Computed values

amorphous In-Ga-Zn-O (In:Ga:Zn = 1:1:4), O atom (bonded to 1 In, 1 Ga and 1 Zn; 3.76 Å from the defect) at an O vacancy holding one H (charge +1; as H on metal; the missing O was bonded to 1 Ga and 2 Zn; nearest metals Ga at 1.7 Å, Zn at 1.9 Å, Zn at 2.9 Å, Ga at 3.4 Å and Zn at 3.4 Å) / HSE06 on r²SCAN geometries (remark: such values missed their lab check; a learned potential made the glass) / ¹⁷O quadrupole coupling constant (C_Q) 5.36 MHz
low-density amorphous InGaZnO₄ (4.75 g/cm³), O atom (bonded to 1 In and 2 Ga at 1.86 to 2.09 Å), sample 8, generated by quenching, no defect introduced / HSE06 on r²SCAN geometries (remark: such values missed their lab check; a learned potential made the glass) / ¹⁷O quadrupole coupling constant (C_Q) 5.43 MHz
amorphous In-Ga-Zn-O (In:Ga:Zn = 1:3:6), O atom (bonded to 1 In, 1 Ga and 1 Zn; 2.75 Å from the defect) at interstitial H (charge -1; as H on metal; nearest metals Ga at 1.6 Å, In at 2.4 Å, Zn at 2.9 Å, Ga at 2.9 Å and Ga at 3.0 Å) / HSE06 on r²SCAN geometries (remark: such values missed their lab check; a learned potential made the glass; usually not the lowest form at this charge) / ¹⁷O quadrupole coupling constant (C_Q) 5.43 MHz
amorphous In-Ga-Zn oxide (In:Ga:Zn = 2:2:1), O atom (bonded to 1 In, 1 Ga and 1 Zn; 3.16 Å from the defect) at interstitial H (charge -1; as a hydroxyl; nearest metals In at 2.6 Å, In at 2.6 Å, In at 2.8 Å, Zn at 3.1 Å and In at 3.2 Å) / r2SCAN (remark: such values missed their lab check; a learned potential made the glass; metals trap two of the electrons, and in HSE06 such forms are almost never as stable as charge +1; includes a lasting rearrangement of the glass) / ¹⁷O quadrupole coupling constant (C_Q) 4.42 MHz / EFG tensor asymmetry 0.52
amorphous In-Ga-Zn oxide (In:Ga:Zn = 1:1:2), O atom (bonded to 1 In, 1 Ga and 2 Zn; to 1 In, 1 Ga and 1 Zn without the defect; 2.85 Å from the defect) at an O vacancy (charge 0; the missing O was bonded to 2 Ga and 1 Zn; nearest metals Ga at 1.4 Å, Ga at 1.4 Å, Zn at 2.1 Å, In at 3.1 Å and Zn at 3.2 Å) / r2SCAN (remark: such values missed their lab check; a learned potential made the glass) / ¹⁷O quadrupole coupling constant (C_Q) 2.30 MHz / EFG tensor asymmetry 0.54
amorphous Ga-Zn-O with Ga:Zn = 5:1, O atom (bonded to 3 Ga and 1 Zn; 2.57 Å from the defect) at an O vacancy (charge 0; the missing O was bonded to 3 Ga; nearest metals Ga at 1.4 Å, Ga at 1.5 Å, Ga at 2.1 Å, Ga at 3.2 Å and Ga at 3.3 Å) / LAK on r²SCAN geometries (remark: such values missed their lab check; a learned potential made the glass) / ¹⁷O quadrupole coupling constant (C_Q) 1.30 MHz
amorphous In-Ga-Zn-O (In:Ga:Zn = 1:4:1), O atom (bonded to 4 Ga; 2.53 Å from the defect) at interstitial H (charge -1; as H on metal; nearest metals Ga at 1.6 Å, Ga at 1.7 Å, Ga at 2.9 Å, Ga at 3.1 Å and Ga at 3.2 Å) / HSE06 on r²SCAN geometries (remark: such values missed their lab check; a learned potential made the glass; usually not the lowest form at this charge) / ¹⁷O quadrupole coupling constant (C_Q) 3.87 MHz
amorphous In-Zn-O with In:Zn = 1:5, O atom (bonded to 4 Zn; 3.48 Å from the defect) at interstitial H (charge +1; as a hydroxyl; nearest metals Zn at 2.4 Å, Zn at 2.4 Å, Zn at 2.4 Å, Zn at 2.5 Å and Zn at 2.5 Å) / HSE06 on r²SCAN geometries (remark: such values missed their lab check; a learned potential made the glass; the sign means little, as η is near 1) / ¹⁷O quadrupole coupling constant (C_Q) 1.47 MHz
amorphous In-Zn-O with In:Zn = 2:1, O atom (bonded to 3 In and 1 Zn; 3.64 Å from the defect) at an O vacancy (charge +2; the missing O was bonded to 3 In; nearest metals In at 2.2 Å, In at 2.2 Å, In at 2.8 Å, In at 3.3 Å and In at 3.6 Å) / r2SCAN (remark: such values missed their lab check; a learned potential made the glass; includes a lasting rearrangement of the glass) / ¹⁷O quadrupole coupling constant (C_Q) 4.12 MHz / EFG tensor asymmetry 0.83
amorphous In-Ga-O with In:Ga = 2:1, O atom (bonded to 2 In and 1 Ga at 1.85 to 2.25 Å), sample 1, generated by quenching, no defect introduced / HSE06 on r²SCAN geometries (remark: such values missed their lab check; a learned potential made the glass) / ¹⁷O quadrupole coupling constant (C_Q) -2.53 MHz
amorphous In-Ga-O with In:Ga = 3:1, O atom (neighbours In at 2.08 Å (which has 5 O), In at 2.17 Å (5 O), In at 2.20 Å (6 O), In at 2.43 Å (6 O); 2.42 Å from the defect) at interstitial H (charge -1; as H on metal; nearest metals In at 1.8 Å, In at 1.9 Å, Ga at 2.8 Å, Ga at 3.0 Å and Ga at 3.7 Å) / LAK on r²SCAN geometries (remark: such values missed their lab check; a learned potential made the glass; usually not the lowest form at this charge) / ¹⁷O quadrupole coupling constant (C_Q) 2.82 MHz / EFG tensor asymmetry 0.67
amorphous In-Ga-Zn-O (In:Ga:Zn = 1:2:1), O atom (bonded to 1 In and 2 Ga; 3.34 Å from the defect) at an O vacancy holding one H (charge +1; as H on metal; the missing O was bonded to 3 Ga; nearest metals Ga at 1.7 Å, Ga at 2.7 Å, Zn at 3.2 Å, Ga at 3.3 Å and Zn at 3.5 Å) / LAK on r²SCAN geometries (remark: such values missed their lab check; a learned potential made the glass) / ¹⁷O quadrupole coupling constant (C_Q) 4.35 MHz
amorphous In-Ga-Zn-O (In:Ga:Zn = 5:1:6), O atom (bonded to 1 In and 3 Zn at 1.95 to 2.30 Å), sample 4, generated by quenching, no defect introduced / r2SCAN (remark: such values missed their lab check; a learned potential made the glass) / ¹⁷O quadrupole coupling constant (C_Q) -1.14 MHz / EFG tensor asymmetry 0.88
amorphous In-Ga-Zn-O (In:Ga:Zn = 5:1:3), O atom (bonded to 3 In at 2.02 to 2.08 Å), sample 1, generated by quenching, no defect introduced / r²SCAN with semicore states (remark: such values missed their lab check; a learned potential made the glass) / ¹⁷O quadrupole coupling constant (C_Q) 4.93 MHz
amorphous In-Ga-Zn-O (In:Ga:Zn = 3:1:2), O atom (bonded to 1 In, 2 Ga and 1 Zn at 1.85 to 2.36 Å), sample 6, generated by quenching, no defect introduced / r²SCAN with semicore states (remark: such values missed their lab check; a learned potential made the glass) / ¹⁷O quadrupole coupling constant (C_Q) -2.68 MHz
amorphous In-Ga-Zn-O (In:Ga:Zn = 3:1:1), O atom (bonded to 1 In, 1 Ga and 2 Zn; 3.69 Å from the defect) at an O vacancy (charge +2; the missing O was bonded to 2 In and 2 Zn; nearest metals In at 2.0 Å, Zn at 2.3 Å, Zn at 2.3 Å, In at 3.0 Å and Zn at 3.4 Å) / r2SCAN (remark: such values missed their lab check; a learned potential made the glass; includes a lasting rearrangement of the glass) / ¹⁷O quadrupole coupling constant (C_Q) -2.82 MHz / EFG tensor asymmetry 0.43
amorphous form of Ga₂O₃, O atom (bonded to 3 Ga; 3.05 Å from the defect) at interstitial H (charge -1; as H on metal; nearest metals Ga at 1.5 Å, Ga at 2.9 Å, Ga at 2.9 Å, Ga at 3.0 Å and Ga at 3.3 Å) / HSE06 on r²SCAN geometries (remark: such values missed their lab check; a learned potential made the glass; usually not the lowest form at this charge) / ¹⁷O quadrupole coupling constant (C_Q) 6.13 MHz
amorphous In-Zn-O with In:Zn = 1:3, O atom (bonded to 1 In and 3 Zn; 2.65 Å from the defect) at interstitial H (charge +1; as a hydroxyl; nearest metals Zn at 2.3 Å, Zn at 2.3 Å, Zn at 2.5 Å, Zn at 2.5 Å and In at 2.6 Å) / r2SCAN (remark: such values missed their lab check; a learned potential made the glass) / ¹⁷O quadrupole coupling constant (C_Q) 3.01 MHz / EFG tensor asymmetry 0.65
amorphous In-Ga-Zn-O (In:Ga:Zn = 2:1:2), O atom (bonded to 2 In and 1 Ga at 1.99 to 2.11 Å), sample 4, generated by quenching, no defect introduced / HSE06 on r²SCAN geometries (remark: such values missed their lab check; a learned potential made the glass) / ¹⁷O quadrupole coupling constant (C_Q) 6.15 MHz
amorphous In-Ga-Zn-O (In:Ga:Zn = 2:1:1), O atom (bonded to 3 In and 1 Zn; 3.13 Å from the defect) at interstitial H (charge -1; as a hydroxyl; nearest metals Ga at 2.4 Å, Zn at 2.5 Å, In at 2.6 Å, Zn at 2.7 Å and Ga at 3.1 Å) / LAK on r²SCAN geometries (remark: such values missed their lab check; a learned potential made the glass; metals trap two of the electrons, and in HSE06 such forms are almost never as stable as charge +1; includes a lasting rearrangement of the glass) / ¹⁷O quadrupole coupling constant (C_Q) -1.77 MHz
amorphous In-Ga-Zn-O (In:Ga:Zn = 1:3:2), O atom (bonded to 2 Ga and 1 Zn; to 2 Ga and 2 Zn without the defect; 2.54 Å from the defect) at interstitial H (charge -1; as H on metal; nearest metals Ga at 1.6 Å, Ga at 2.4 Å, Zn at 2.4 Å, Ga at 2.8 Å and Zn at 2.9 Å) / r2SCAN (remark: such values missed their lab check; a learned potential made the glass; usually not the lowest form at this charge; includes a lasting rearrangement of the glass) / ¹⁷O quadrupole coupling constant (C_Q) 5.39 MHz / EFG tensor asymmetry 0.59
amorphous In-Ga-O with In:Ga = 1:1, O atom (bonded to 2 In and 1 Ga; 3.18 Å from the defect) at an O vacancy (charge +2; the missing O was bonded to 3 In and 1 Ga; nearest metals Ga at 2.0 Å, In at 2.3 Å, In at 2.5 Å, In at 2.7 Å and In at 3.3 Å) / r2SCAN (remark: such values missed their lab check; a learned potential made the glass) / ¹⁷O quadrupole coupling constant (C_Q) 5.82 MHz / EFG tensor asymmetry 0.46
amorphous Ga-Zn-O with Ga:Zn = 1:2, O atom (bonded to 1 Ga and 3 Zn; 3.58 Å from the defect) at interstitial H (charge -1; as a hydroxyl; nearest metals Zn at 2.5 Å, Zn at 2.7 Å, Zn at 2.8 Å, Ga at 2.9 Å and Ga at 3.0 Å) / HSE06 on r²SCAN geometries (remark: such values missed their lab check; a learned potential made the glass; it may ionize in a larger cell; metals trap two of the electrons, and in HSE06 such forms are almost never as stable as charge +1) / ¹⁷O quadrupole coupling constant (C_Q) -1.87 MHz
amorphous In-Zn-O with In:Zn = 1:1, O atom (bonded to 3 In and 1 Zn at 1.98 to 2.38 Å), sample 2, generated by quenching, no defect introduced / r2SCAN (remark: such values missed their lab check; a learned potential made the glass) / ¹⁷O quadrupole coupling constant (C_Q) 3.00 MHz / EFG tensor asymmetry 0.26
amorphous In-Ga-Zn-O (In:Ga:Zn = 4:1:1), O atom (bonded to 3 In and 1 Ga; to 2 In and 1 Ga without the defect; 2.59 Å from the defect) at interstitial H (charge -1; as H on metal; nearest metals In at 1.9 Å, In at 2.0 Å, Ga at 2.8 Å, In at 3.0 Å and In at 3.1 Å) / HSE06 on r²SCAN geometries (remark: such values missed their lab check; a learned potential made the glass; usually not the lowest form at this charge) / ¹⁷O quadrupole coupling constant (C_Q) 3.97 MHz